Relaxed structures from a DFT study of these cases:
- the reaction Zr* + F* + Hdmae(g) → Zr(dmae)* + HF(g) (dmae = 2-dimethylaminoethoxide) at a top Zr atom (originally bonded to 6 F; already out on the surface, 6.4 Å from its lattice site) on fluorinated monoclinic ZrO2(-111), with 18.0 F per nm²
- the reaction Zr(dmae)* + 3 F* → Zr vacancy + ZrF3(dmae)(g) (dmae = 2-dimethylaminoethoxide) at a top Zr atom (originally bonded to 6 F; already out on the surface, 6.4 Å from its lattice site) on fluorinated monoclinic ZrO2(-111), with 18.0 F per nm²
- the reaction Zr* + 4 F* → Zr vacancy + ZrF4(g) at a top Zr atom (originally bonded to 6 F; already out on the surface, 6.4 Å from its lattice site) on fluorinated monoclinic ZrO2(-111), with 18.0 F per nm²
- the reaction Zr* + 4 F* + Hdmae(g) → Zr vacancy + ZrF3(dmae)(g) + HF(g) (dmae = 2-dimethylaminoethoxide) at a top Zr atom (originally bonded to 6 F; already out on the surface, 6.4 Å from its lattice site) on fluorinated monoclinic ZrO2(-111), with 18.0 F per nm²
- a top Zr atom (originally bonded to 6 F; already out on the surface, 6.4 Å from its lattice site) carrying 1 dmae (the surface has 1 F fewer; dmae = 2-dimethylaminoethoxide) on fluorinated monoclinic ZrO2(-111), with 18.0 F per nm²

They can include metastable forms and reference structures, such as a clean host or a free molecule. Learned potentials proposed many of the starting structures, and made any amorphous part.

A slab (C4F47H10NO49Zr36), relaxed in r2SCAN+rVV10 with the first 48 atoms held:
147
Lattice="11.9703 0 0 -4.9808 11.1149 0 0 0 30" pbc="T T F"
F 9.416 1.998 6.005
F 3.769 5.708 6.004
F -1.879 9.416 6
F 6.556 1.361 6.582
F 0.907 5.067 6.582
F 7.224 8.771 6.582
F 2.499 2.951 6.812
F 8.819 6.657 6.812
F 3.168 10.36 6.813
F -0.054 2.424 6.918
F 6.268 6.127 6.92
F 0.618 9.832 6.919
F 1.662 0.015 7.116
F 7.983 3.722 7.116
F 2.332 7.427 7.116
F 10.669 0.321 7.457
F 5.018 4.027 7.457
F -0.633 7.733 7.457
Zr 9.733 2.516 7.792
Zr 4.082 6.221 7.793
Zr -1.568 9.925 7.79
O 4.276 0.652 7.855
O -1.375 4.358 7.854
O 4.945 8.062 7.856
Zr 6.382 0.217 8.083
Zr 0.73 3.923 8.081
Zr 7.05 7.628 8.082
Zr 3.832 2.529 8.253
Zr -1.818 6.235 8.253
Zr 4.502 9.94 8.254
F 8.421 0.907 8.529
F 2.77 4.612 8.528
F -2.88 8.319 8.529
Zr 0.496 0.382 8.725
Zr 6.815 4.087 8.724
Zr 1.165 7.793 8.724
F 1.828 2.098 8.913
F 8.149 5.802 8.914
F 2.499 9.507 8.915
O 5.924 2.207 8.965
O 0.273 5.912 8.964
O 6.593 9.617 8.966
O -0.662 2.122 9.224
O 5.658 5.827 9.225
O 0.008 9.533 9.225
O 8.57 3.279 9.473
O 2.92 6.984 9.473
O -2.73 10.69 9.473
O 3.837 2.954 10.221
O -1.797 6.653 10.205
O 4.529 10.391 10.185
O 6.643 0.257 10.527
O 7.331 7.655 10.514
O 1.027 3.939 10.571
O 0.227 0.295 10.846
O 6.543 4.005 10.843
O 0.897 7.686 10.837
Zr 6.214 9.432 11.133
Zr 5.528 2.05 11.181
Zr -0.089 5.727 11.157
O 4.247 0.454 11.347
O -1.392 4.171 11.32
Zr 6.039 6.079 11.334
O 4.905 7.87 11.26
Zr 0.382 9.774 11.3
Zr -0.266 2.375 11.37
Zr 8.615 3.551 11.531
Zr 2.968 7.236 11.517
O -1.6 9.148 11.517
Zr -2.702 10.955 11.537
O 9.742 1.745 11.578
O 4.075 5.439 11.58
Zr 8.438 0.182 11.719
Zr -2.847 7.574 11.748
Zr 2.818 3.831 11.839
O 8.106 5.62 12.023
O 2.443 9.32 11.987
O 1.767 1.883 12.117
O 7.342 1.988 12.374
O 1.676 5.661 12.43
O -4 9.353 12.382
O 4.462 2.897 12.743
O -1.113 6.685 12.707
O 5.107 10.29 12.67
O 6.143 6.504 13.385
O 0.368 9.883 13.376
O -0.232 2.713 13.465
O 8.964 3.816 13.639
O 3.279 7.503 13.638
O -2.376 11.057 13.652
O 3.04 11.103 13.84
O -3.216 7.406 13.93
F 0.051 0.127 13.985
O 2.403 3.651 14.032
F 6.472 3.871 13.986
Zr 7.817 5.552 14.118
Zr 2.171 9.227 14.077
F 5.652 1.204 14.316
Zr 1.459 1.773 14.254
F 0.866 7.467 14.396
F -0.151 5.113 14.525
F 6.212 8.852 14.509
Zr 2.131 5.675 14.629
Zr -3.647 9.469 14.625
Zr 7.647 2.012 14.679
O 4.176 5.317 14.696
Zr -1.214 7.112 14.737
Zr 5.047 10.814 14.661
O 9.74 1.646 14.791
Zr 4.541 3.38 14.879
Zr -0.679 10.796 15.031
Zr -1.408 3.443 15.122
Zr 4.946 7.161 15.129
O -1.635 9.033 15.061
F 3.395 1.652 15.242
F 3.894 9.249 15.409
F -2.405 5.533 15.463
F 1.118 9.792 15.733
F 1.634 0.044 15.834
F 6.652 5.879 15.758
O 0.357 2.497 15.882
F 8.474 3.465 15.949
F 6.132 2.751 16.043
F 2.965 7.05 16.005
F 7.788 0.78 16.19
F 1.544 5.012 16.31
F 8.045 8.504 16.258
F 6.006 10.724 16.34
F -0.504 6.91 16.52
F 3.781 3.625 16.636
F 5.334 7.648 16.913
F -0.689 11.077 16.907
C 0.731 2.355 17.277
H 1.806 2.516 17.373
H 0.487 1.337 17.577
H 10.255 1.331 17.583
N -1.433 3.445 17.587
H 8.785 2.281 17.845
H 0.41 4.385 17.885
H 8.842 4.668 17.903
H -1.566 5.527 17.935
C -0.026 3.403 18.048
C 9.845 2.217 18.062
C 9.881 4.616 18.217
H 9.986 2.131 19.144
H 0.006 3.176 19.12
H 9.918 4.503 19.305

A slab (C4F47H10NO49Zr36), relaxed in r2SCAN+rVV10 with the first 48 atoms held:
147
Lattice="11.9703 0 0 -4.9808 11.1149 0 0 0 30" pbc="T T F"
F 9.416 1.998 6.005
F 3.769 5.708 6.004
F -1.879 9.416 6
F 6.556 1.361 6.582
F 0.907 5.067 6.582
F 7.224 8.771 6.582
F 2.499 2.951 6.812
F 8.819 6.657 6.812
F 3.168 10.36 6.813
F -0.054 2.424 6.918
F 6.268 6.127 6.92
F 0.618 9.832 6.919
F 1.662 0.015 7.116
F 7.983 3.722 7.116
F 2.332 7.427 7.116
F 10.669 0.321 7.457
F 5.018 4.027 7.457
F -0.633 7.733 7.457
Zr 9.733 2.516 7.792
Zr 4.082 6.221 7.793
Zr -1.568 9.925 7.79
O 4.276 0.652 7.855
O -1.375 4.358 7.854
O 4.945 8.062 7.856
Zr 6.382 0.217 8.083
Zr 0.73 3.923 8.081
Zr 7.05 7.628 8.082
Zr 3.832 2.529 8.253
Zr -1.818 6.235 8.253
Zr 4.502 9.94 8.254
F 8.421 0.907 8.529
F 2.77 4.612 8.528
F -2.88 8.319 8.529
Zr 0.496 0.382 8.725
Zr 6.815 4.087 8.724
Zr 1.165 7.793 8.724
F 1.828 2.098 8.913
F 8.149 5.802 8.914
F 2.499 9.507 8.915
O 5.924 2.207 8.965
O 0.273 5.912 8.964
O 6.593 9.617 8.966
O -0.662 2.122 9.224
O 5.658 5.827 9.225
O 0.008 9.533 9.225
O 8.57 3.279 9.473
O 2.92 6.984 9.473
O -2.73 10.69 9.473
O 3.855 2.977 10.19
O -1.805 6.667 10.221
O 4.525 10.354 10.202
O 6.655 0.249 10.512
O 1.001 3.963 10.533
O 7.351 7.643 10.572
O 0.227 0.274 10.84
O 6.545 4 10.843
O 0.894 7.708 10.844
Zr 5.533 2.027 11.143
Zr -0.112 5.75 11.177
Zr 6.237 9.427 11.157
O 4.225 0.463 11.257
Zr -0.292 2.369 11.302
O -1.403 4.158 11.32
O 4.925 7.879 11.334
Zr 0.385 9.788 11.327
Zr 6.063 6.079 11.372
O 9.703 1.735 11.511
Zr 8.6 3.54 11.511
Zr 2.966 7.256 11.538
Zr -2.688 10.939 11.531
O 4.092 5.457 11.567
O -1.573 9.143 11.582
Zr 8.45 0.165 11.733
Zr 2.8 3.889 11.735
Zr -2.824 7.535 11.84
O 1.745 1.912 12.007
O 2.45 9.329 12.021
O 8.124 5.569 12.091
O 7.304 1.954 12.37
O 1.697 5.691 12.385
O -3.967 9.355 12.44
O 4.446 2.887 12.693
O -1.178 6.575 12.749
O 5.199 10.384 12.694
O -0.341 2.527 13.393
O 6.17 6.434 13.421
O 0.471 10.234 13.374
O 2.607 0.127 13.646
O 8.941 3.648 13.636
O 3.269 7.525 13.684
O 2.355 3.685 13.836
O 8.079 0.012 13.901
F 0.816 7.601 13.93
F 6.405 3.808 14.049
O -3.22 7.33 14.036
Zr 1.468 1.839 14.083
Zr 2.147 9.282 14.11
Zr 7.83 5.469 14.213
F 0.187 0.066 14.349
F 0.033 4.888 14.443
F 5.538 1.437 14.535
F 6.177 8.819 14.475
Zr 7.65 2.034 14.61
O 4.155 5.337 14.65
Zr 4.367 3.403 14.714
Zr 2.073 5.723 14.678
O -1.509 9.026 14.688
Zr -3.568 9.349 14.675
Zr 5.1 10.772 14.722
Zr -1.053 7.112 14.862
O 9.7 1.586 15.043
Zr -1.433 3.38 15.039
Zr 4.952 7.155 15.136
Zr -0.744 10.871 15.106
F -2.177 5.379 15.271
F 3.176 1.831 15.434
F 3.852 9.27 15.448
F 0.956 9.567 15.737
F 0.372 2.439 15.765
F 6.666 5.948 15.805
O 8.234 3.649 15.884
F 0.608 6.536 16.016
F -2.755 10.724 16.019
F 2.993 7.001 16.052
F 2.343 4.416 16.162
F 7.404 1.051 16.255
F 7.874 8.522 16.288
F 5.369 3.289 16.363
F 5.902 10.618 16.466
F -1.712 7.312 16.67
F 4.619 0.232 16.898
F 5.284 7.645 16.934
C 8.038 3.749 17.306
N -1.468 3.543 17.446
H 7.203 4.42 17.504
H 9.442 5.347 17.637
H -0.6 1.633 17.733
H 9.606 1.621 17.654
H 7.776 2.764 17.694
H 0.634 3.74 17.659
H -0.265 5.274 17.654
C 9.303 4.3 17.91
C 10.47 2.171 18.017
C -0.273 4.239 17.988
H 9.251 4.245 19.004
H 10.422 2.241 19.108
H -0.317 4.224 19.082

A slab (C4F47H10NO49Zr36), relaxed in r2SCAN+rVV10 with the first 48 atoms held:
147
Lattice="11.9703 0 0 -4.9808 11.1149 0 0 0 30" pbc="T T F"
F 9.416 1.998 6.005
F 3.769 5.708 6.004
F -1.879 9.416 6
F 6.556 1.361 6.582
F 0.907 5.067 6.582
F 7.224 8.771 6.582
F 2.499 2.951 6.812
F 8.819 6.657 6.812
F 3.168 10.36 6.813
F -0.054 2.424 6.918
F 6.268 6.127 6.92
F 0.618 9.832 6.919
F 1.662 0.015 7.116
F 7.983 3.722 7.116
F 2.332 7.427 7.116
F 10.669 0.321 7.457
F 5.018 4.027 7.457
F -0.633 7.733 7.457
Zr 9.733 2.516 7.792
Zr 4.082 6.221 7.793
Zr -1.568 9.925 7.79
O 4.276 0.652 7.855
O -1.375 4.358 7.854
O 4.945 8.062 7.856
Zr 6.382 0.217 8.083
Zr 0.73 3.923 8.081
Zr 7.05 7.628 8.082
Zr 3.832 2.529 8.253
Zr -1.818 6.235 8.253
Zr 4.502 9.94 8.254
F 8.421 0.907 8.529
F 2.77 4.612 8.528
F -2.88 8.319 8.529
Zr 0.496 0.382 8.725
Zr 6.815 4.087 8.724
Zr 1.165 7.793 8.724
F 1.828 2.098 8.913
F 8.149 5.802 8.914
F 2.499 9.507 8.915
O 5.924 2.207 8.965
O 0.273 5.912 8.964
O 6.593 9.617 8.966
O -0.662 2.122 9.224
O 5.658 5.827 9.225
O 0.008 9.533 9.225
O 8.57 3.279 9.473
O 2.92 6.984 9.473
O -2.73 10.69 9.473
O 3.856 2.976 10.191
O -1.805 6.666 10.221
O 4.524 10.354 10.202
O 6.654 0.25 10.515
O 1.002 3.964 10.535
O 7.352 7.643 10.571
O 0.226 0.272 10.84
O 6.545 4.001 10.843
O 0.895 7.708 10.843
Zr 5.53 2.029 11.151
Zr -0.112 5.75 11.176
Zr 6.236 9.428 11.158
O 4.224 0.462 11.255
Zr -0.291 2.37 11.301
O -1.403 4.157 11.319
O 4.925 7.88 11.337
Zr 0.385 9.789 11.327
Zr 6.064 6.079 11.372
O 9.702 1.735 11.509
Zr 8.6 3.539 11.511
Zr 2.966 7.257 11.536
Zr -2.688 10.937 11.53
O 4.093 5.459 11.563
O -1.572 9.141 11.585
Zr 8.45 0.167 11.733
Zr 2.804 3.889 11.736
Zr -2.824 7.533 11.84
O 1.745 1.909 12.003
O 2.45 9.33 12.021
O 8.127 5.567 12.09
O 7.303 1.956 12.373
O 1.7 5.694 12.385
O -3.968 9.353 12.439
O 4.444 2.886 12.701
O -1.175 6.57 12.749
O 5.197 10.384 12.696
O -0.343 2.524 13.391
O 6.183 6.445 13.418
O 0.47 10.244 13.374
O 2.603 0.121 13.645
O 8.942 3.647 13.636
O 3.26 7.526 13.689
O 2.346 3.684 13.827
O 8.079 0.016 13.903
F 0.812 7.611 13.92
O -3.212 7.329 14.035
Zr 1.468 1.837 14.078
F 6.404 3.81 14.06
Zr 2.146 9.288 14.109
Zr 7.834 5.469 14.213
F 0.186 0.066 14.355
F 0.042 4.884 14.448
F 6.18 8.824 14.479
F 5.536 1.446 14.551
Zr 7.65 2.037 14.612
O 4.167 5.343 14.602
Zr 4.355 3.412 14.735
Zr 2.088 5.723 14.662
O -1.505 9.026 14.691
Zr -3.564 9.348 14.673
Zr 5.099 10.773 14.726
Zr -1.045 7.114 14.859
O 9.701 1.587 15.046
Zr -1.43 3.38 15.036
Zr 4.96 7.156 15.133
Zr -0.745 10.874 15.109
F -2.172 5.381 15.268
F 3.171 1.823 15.433
F 3.849 9.266 15.447
F 0.956 9.567 15.737
F 0.379 2.446 15.76
F 6.664 5.942 15.803
O 8.241 3.653 15.886
F 0.637 6.533 16.005
F -2.754 10.72 16.021
F 2.433 4.387 16.137
F 3.021 6.971 16.059
F 7.405 1.057 16.259
F 7.886 8.513 16.285
F 5.36 3.309 16.38
F 5.897 10.617 16.472
F -1.685 7.304 16.675
F 4.619 0.227 16.901
F 5.3 7.652 16.928
C 8.05 3.754 17.309
N -1.457 3.546 17.442
H 7.216 4.426 17.509
H 0.647 3.741 17.644
H -0.251 5.276 17.637
H 9.456 5.35 17.636
H -0.591 1.633 17.727
H 9.614 1.627 17.665
H 7.787 2.77 17.697
C 9.316 4.304 17.909
C 10.484 2.175 18.018
C -0.257 4.243 17.975
H 9.267 4.249 19.003
H 10.447 2.249 19.109
H -0.295 4.232 19.069

A slab (C4F47H10NO49Zr36), relaxed in r2SCAN+rVV10 with the first 48 atoms held:
147
Lattice="11.9703 0 0 -4.9808 11.1149 0 0 0 30" pbc="T T F"
F 9.416 1.998 6.005
F 3.769 5.708 6.004
F -1.879 9.416 6
F 6.556 1.361 6.582
F 0.907 5.067 6.582
F 7.224 8.771 6.582
F 2.499 2.951 6.812
F 8.819 6.657 6.812
F 3.168 10.36 6.813
F -0.054 2.424 6.918
F 6.268 6.127 6.92
F 0.618 9.832 6.919
F 1.662 0.015 7.116
F 7.983 3.722 7.116
F 2.332 7.427 7.116
F 10.669 0.321 7.457
F 5.018 4.027 7.457
F -0.633 7.733 7.457
Zr 9.733 2.516 7.792
Zr 4.082 6.221 7.793
Zr -1.568 9.925 7.79
O 4.276 0.652 7.855
O -1.375 4.358 7.854
O 4.945 8.062 7.856
Zr 6.382 0.217 8.083
Zr 0.73 3.923 8.081
Zr 7.05 7.628 8.082
Zr 3.832 2.529 8.253
Zr -1.818 6.235 8.253
Zr 4.502 9.94 8.254
F 8.421 0.907 8.529
F 2.77 4.612 8.528
F -2.88 8.319 8.529
Zr 0.496 0.382 8.725
Zr 6.815 4.087 8.724
Zr 1.165 7.793 8.724
F 1.828 2.098 8.913
F 8.149 5.802 8.914
F 2.499 9.507 8.915
O 5.924 2.207 8.965
O 0.273 5.912 8.964
O 6.593 9.617 8.966
O -0.662 2.122 9.224
O 5.658 5.827 9.225
O 0.008 9.533 9.225
O 8.57 3.279 9.473
O 2.92 6.984 9.473
O -2.73 10.69 9.473
O 3.854 2.978 10.188
O -1.808 6.666 10.221
O 4.523 10.35 10.203
O 6.657 0.245 10.511
O 0.996 3.963 10.527
O 7.353 7.642 10.576
O 0.229 0.274 10.841
O 6.546 3.999 10.843
O 0.893 7.708 10.845
Zr 5.538 2.024 11.135
Zr -0.114 5.751 11.177
Zr 6.236 9.427 11.159
O 4.228 0.463 11.263
Zr -0.298 2.369 11.3
O -1.404 4.158 11.326
O 4.93 7.875 11.338
Zr 0.387 9.785 11.328
Zr 6.063 6.075 11.378
O 9.697 1.733 11.5
Zr 8.599 3.54 11.515
Zr 2.966 7.252 11.54
Zr -2.686 10.936 11.529
O 4.091 5.453 11.573
O -1.577 9.144 11.57
Zr 8.45 0.162 11.736
Zr 2.791 3.894 11.731
Zr -2.827 7.535 11.84
O 1.745 1.923 12
O 2.456 9.323 12.024
O 8.12 5.568 12.099
O 7.304 1.95 12.372
O 1.692 5.686 12.378
O -3.97 9.355 12.445
O 4.45 2.895 12.677
O -1.184 6.586 12.746
O 5.206 10.396 12.694
O -0.36 2.493 13.391
O 6.143 6.39 13.437
O 0.481 10.216 13.37
O 2.602 0.134 13.642
O 8.954 3.64 13.637
O 3.291 7.517 13.672
O 8.081 0.007 13.912
O 2.365 3.687 13.852
F 6.413 3.795 14.048
O -3.237 7.319 14.044
F 0.826 7.577 13.955
Zr 1.469 1.838 14.067
Zr 2.153 9.26 14.115
Zr 7.831 5.458 14.229
F 0.193 0.06 14.399
F 0.006 4.881 14.4
F 5.536 1.418 14.498
F 6.156 8.807 14.463
Zr 7.654 2.024 14.617
O -1.513 9.03 14.628
Zr 4.381 3.381 14.681
Zr 2.029 5.71 14.716
Zr -3.569 9.34 14.678
Zr 5.098 10.763 14.726
O 4.113 5.312 14.767
Zr -1.078 7.115 14.855
O 9.692 1.575 15.08
Zr -1.428 3.364 15.059
Zr 4.93 7.139 15.141
Zr -0.74 10.861 15.098
F -2.171 5.374 15.32
F 3.18 1.834 15.429
F 3.849 9.269 15.454
F 0.402 2.484 15.729
F 0.946 9.552 15.732
F 6.669 5.95 15.816
O 8.254 3.667 15.871
F 0.519 6.516 16.04
F 2.908 7.062 16.027
F -2.725 10.696 16.025
F 2.134 4.469 16.229
F 7.351 1.082 16.268
F 5.368 3.239 16.34
F 7.804 8.561 16.289
F 5.856 10.609 16.493
F -1.805 7.408 16.625
F 4.631 0.231 16.885
F 5.226 7.608 16.949
C 8.103 3.833 17.291
N -1.448 3.298 17.507
H 8.209 4.898 17.514
H 7.105 3.518 17.593
H 11.193 1.29 17.714
H 0.014 4.813 17.662
H -1.651 5.422 17.687
H 8.953 1.943 17.784
H 0.472 2.529 17.972
C 9.142 2.999 17.98
C -0.998 4.619 18.016
C -0.57 2.272 18.133
H 9.093 3.16 19.064
H -0.986 4.598 19.111
H -0.771 2.257 19.208

A slab (C4F47H10NO49Zr36), relaxed in r2SCAN+rVV10 with the first 48 atoms held:
147
Lattice="11.9703 0 0 -4.9808 11.1149 0 0 0 30" pbc="T T F"
F 9.416 1.998 6.005
F 3.769 5.708 6.004
F -1.879 9.416 6
F 6.556 1.361 6.582
F 0.907 5.067 6.582
F 7.224 8.771 6.582
F 2.499 2.951 6.812
F 8.819 6.657 6.812
F 3.168 10.36 6.813
F -0.054 2.424 6.918
F 6.268 6.127 6.92
F 0.618 9.832 6.919
F 1.662 0.015 7.116
F 7.983 3.722 7.116
F 2.332 7.427 7.116
F 10.669 0.321 7.457
F 5.018 4.027 7.457
F -0.633 7.733 7.457
Zr 9.733 2.516 7.792
Zr 4.082 6.221 7.793
Zr -1.568 9.925 7.79
O 4.276 0.652 7.855
O -1.375 4.358 7.854
O 4.945 8.062 7.856
Zr 6.382 0.217 8.083
Zr 0.73 3.923 8.081
Zr 7.05 7.628 8.082
Zr 3.832 2.529 8.253
Zr -1.818 6.235 8.253
Zr 4.502 9.94 8.254
F 8.421 0.907 8.529
F 2.77 4.612 8.528
F -2.88 8.319 8.529
Zr 0.496 0.382 8.725
Zr 6.815 4.087 8.724
Zr 1.165 7.793 8.724
F 1.828 2.098 8.913
F 8.149 5.802 8.914
F 2.499 9.507 8.915
O 5.924 2.207 8.965
O 0.273 5.912 8.964
O 6.593 9.617 8.966
O -0.662 2.122 9.224
O 5.658 5.827 9.225
O 0.008 9.533 9.225
O 8.57 3.279 9.473
O 2.92 6.984 9.473
O -2.73 10.69 9.473
O 3.834 2.952 10.22
O -1.802 6.655 10.196
O 4.526 10.404 10.193
O 1.012 3.909 10.537
O 7.342 7.63 10.528
O 6.652 0.262 10.554
O 0.239 0.313 10.815
O 6.55 4.001 10.827
O 0.888 7.707 10.836
Zr -0.061 5.721 11.142
Zr 6.191 9.432 11.135
Zr 5.534 2.051 11.177
O 4.926 7.855 11.226
Zr -0.271 2.354 11.275
O -1.392 4.159 11.327
Zr 0.41 9.772 11.345
O 4.243 0.458 11.352
Zr 6.039 6.069 11.355
Zr 8.613 3.551 11.485
Zr -2.678 10.961 11.508
O 9.745 1.755 11.585
O 4.101 5.43 11.601
Zr 2.962 7.244 11.551
O -1.579 9.152 11.603
Zr -2.872 7.554 11.74
Zr 8.446 0.167 11.781
Zr 2.802 3.877 11.849
O 2.461 9.328 12.01
O 1.766 1.867 12.137
O 8.087 5.577 12.103
O 1.7 5.673 12.307
O -3.982 9.402 12.309
O 7.352 2.013 12.381
O 4.48 2.911 12.737
O -1.176 6.626 12.66
O 5.184 10.3 12.693
F -0.242 2.659 13.346
O 6.065 6.448 13.435
O 0.502 10.078 13.405
F 8.928 3.776 13.638
O 3.473 7.629 13.583
O -2.317 11.069 13.81
O 8.106 0.019 13.899
O -3.257 7.444 13.892
O 2.364 3.715 14.011
F 0.874 7.534 14.001
Zr 1.443 1.757 14.237
Zr 7.691 5.49 14.235
Zr 2.263 9.215 14.157
O 0.226 0.117 14.297
F -0.023 5.072 14.329
O 6.509 3.827 14.402
Zr -3.539 9.442 14.472
F 5.598 1.368 14.58
Zr -1.169 6.954 14.626
Zr 7.721 2.075 14.686
Zr 5.246 10.919 14.71
Zr 4.508 3.438 14.793
F 6.357 8.834 14.797
O 9.771 1.71 14.918
Zr 1.843 5.602 15.02
O -1.5 8.917 14.987
O 4.003 5.364 15.057
Zr 4.864 7.191 15.131
Zr -0.598 10.766 15.075
F 3.231 1.728 15.394
F 4.027 9.331 15.437
F -2.51 5.67 15.456
F 6.761 6.301 15.839
F 2.621 7.355 15.843
F 1.147 9.762 15.801
F 0.363 2.304 15.859
F 8.471 3.413 16.121
F 0.17 6.632 16.141
F 7.456 1.036 16.281
F -3.624 9.78 16.368
F 5.05 3.093 16.598
F 1.878 4.551 16.584
O 10.541 0.166 16.765
Zr 10.291 2.372 16.907
F -0.924 10.908 16.942
F 4.959 7.534 17.012
F -0.963 4.11 17.251
H 1.235 0.594 17.585
H 6.772 9.932 17.741
C 5.876 10.514 17.94
H 1.616 2.276 18.022
H 5.055 9.822 18.141
C 1.155 1.351 18.361
F 9.061 2.179 18.352
N -0.265 1.601 18.693
C 11.049 0.34 19.122
H 1.683 0.992 19.251
H 0.163 3.505 19.47
H 10.089 0.61 19.555
C -0.317 2.584 19.796
H 6.674 10.961 19.891
H 10.616 2.79 20.053
H 0.207 2.19 20.674

A slab (C4F47H10NO49Zr36), relaxed in r2SCAN+rVV10 with the first 48 atoms held:
147
Lattice="11.9703 0 0 -4.9808 11.1149 0 0 0 30" pbc="T T F"
F 9.416 1.998 6.005
F 3.769 5.708 6.004
F -1.879 9.416 6
F 6.556 1.361 6.582
F 0.907 5.067 6.582
F 7.224 8.771 6.582
F 2.499 2.951 6.812
F 8.819 6.657 6.812
F 3.168 10.36 6.813
F -0.054 2.424 6.918
F 6.268 6.127 6.92
F 0.618 9.832 6.919
F 1.662 0.015 7.116
F 7.983 3.722 7.116
F 2.332 7.427 7.116
F 10.669 0.321 7.457
F 5.018 4.027 7.457
F -0.633 7.733 7.457
Zr 9.733 2.516 7.792
Zr 4.082 6.221 7.793
Zr -1.568 9.925 7.79
O 4.276 0.652 7.855
O -1.375 4.358 7.854
O 4.945 8.062 7.856
Zr 6.382 0.217 8.083
Zr 0.73 3.923 8.081
Zr 7.05 7.628 8.082
Zr 3.832 2.529 8.253
Zr -1.818 6.235 8.253
Zr 4.502 9.94 8.254
F 8.421 0.907 8.529
F 2.77 4.612 8.528
F -2.88 8.319 8.529
Zr 0.496 0.382 8.725
Zr 6.815 4.087 8.724
Zr 1.165 7.793 8.724
F 1.828 2.098 8.913
F 8.149 5.802 8.914
F 2.499 9.507 8.915
O 5.924 2.207 8.965
O 0.273 5.912 8.964
O 6.593 9.617 8.966
O -0.662 2.122 9.224
O 5.658 5.827 9.225
O 0.008 9.533 9.225
O 8.57 3.279 9.473
O 2.92 6.984 9.473
O -2.73 10.69 9.473
O 3.838 2.949 10.206
O -1.818 6.639 10.201
O 4.524 10.388 10.198
O 6.668 0.256 10.534
O 0.986 3.91 10.51
O 7.336 7.628 10.543
O 0.231 0.301 10.825
O 6.547 3.994 10.818
O 0.883 7.711 10.835
Zr 5.562 2.02 11.113
Zr -0.088 5.729 11.136
Zr 6.211 9.431 11.146
O 4.255 0.471 11.313
Zr -0.277 2.341 11.289
O 4.926 7.859 11.275
O -1.393 4.146 11.378
Zr 6.027 6.065 11.353
Zr 0.392 9.774 11.362
Zr 8.608 3.548 11.488
Zr -2.683 10.966 11.54
O 9.729 1.753 11.584
O 4.076 5.428 11.577
Zr 2.953 7.245 11.552
O -1.576 9.148 11.588
Zr 8.448 0.157 11.781
Zr 2.742 3.885 11.782
Zr -2.877 7.568 11.769
O 2.449 9.321 12.028
O 1.756 1.887 12.112
O 8.069 5.561 12.113
O 1.678 5.672 12.282
O 7.329 2.011 12.387
O -3.971 9.391 12.356
O 4.515 2.981 12.67
O -1.174 6.632 12.662
O 5.184 10.332 12.68
F -0.236 2.541 13.382
O 6.017 6.353 13.447
O 0.48 10.118 13.426
O 3.407 7.563 13.623
O 2.739 0.04 13.682
F 8.873 3.754 13.666
O 8.096 0.004 13.902
O 2.373 3.707 13.921
O -3.261 7.406 13.884
F 0.863 7.51 14.016
Zr 7.681 5.5 14.245
Zr 2.218 9.214 14.162
O 0.239 0.045 14.34
Zr 1.48 1.674 14.276
F -0.026 5.036 14.301
F 5.533 1.407 14.588
Zr 4.498 3.4 14.568
O 6.493 3.777 14.588
Zr -1.183 6.913 14.64
F 6.241 8.79 14.643
Zr -3.546 9.413 14.618
Zr 7.732 2.032 14.703
Zr 5.238 10.862 14.704
O 9.767 1.653 14.949
Zr 1.849 5.578 14.971
O -1.475 8.873 14.989
O 4.03 5.267 15.111
Zr 4.832 7.152 15.16
Zr -0.664 10.742 15.168
F 3.292 1.946 15.476
F 9.442 5.625 15.469
F 3.971 9.313 15.45
F 6.693 6.224 15.849
F 1.081 9.622 15.804
F 0.396 2.243 15.892
F 2.655 7.241 15.914
F -2.728 10.856 16.007
F 0.173 6.572 16.133
F 8.504 3.327 16.183
F 7.373 0.996 16.273
F 8.095 8.562 16.308
F 1.848 4.49 16.514
O 10.662 0.11 16.747
F 4.629 0.249 16.943
Zr 10.321 2.305 16.928
F 4.982 7.564 17.022
F -0.973 4.054 17.305
H -4.616 10.302 17.531
H 1.494 0.988 17.748
C 6.328 10.524 17.823
H 5.817 9.574 17.994
H 1.49 2.693 18.221
F 9.067 1.975 18.332
C 1.209 1.687 18.527
N -0.25 1.646 18.767
C 11.271 0.264 19.07
H 1.739 1.422 19.449
H 10.252 0.331 19.45
H -0.219 3.537 19.679
H 6.928 10.934 19.844
C -0.54 2.526 19.92
H 10.363 2.523 20.125
H 0.005 2.172 20.802
